ScLiK2Cl6 in I4/m, #87 by r2SCAN+rVV10 (remark: doubtful) → electron effective mass 3.12 mₑ
AuCuCs2I6 in I4/mmm, #139 by DFT (PBEsol) → electron effective mass 0.34 mₑ
TlCdCsCl6 in P312, #149 by DFT (PBEsol) → electron effective mass 1.00 mₑ
Zn4Se2STe in I-42m, #121 by r2SCAN-L → electron effective mass 0.13 mₑ